Simulation summary

When MgSe (P4/nmm) is calculated with DD-RSH-CAM with spin-orbit coupling, the computed energy by which the lowest direct gap exceeds the band gap with the DD-RSH-CAM functional is 0.00 eV.